Within r²SCAN, SiSeS (space group P4/mbm) is found to have a formation energy from the elements of 0.3 eV per atom.
In2PAs (space group P-4m2) was studied in GGA-PBEsol (remark: doubtful: the gap is so narrow that the bands may be crossed or inverted), where its calculated smallest direct gap equals 0.051 eV.
Within HSE, ordered Ga0.2Al0.8N (space group I-4) (+3% uniaxial strain along [110]) is found to have a calculated smallest direct gap of 4.776 eV.
Within PET-OMAD-S (machine-learned potential), Au2HgSiSe4 (space group Pmn21) is found to have a frequency of the lowest Γ-point optical mode (negative values denote imaginary frequencies) of 17.98 cm^-1.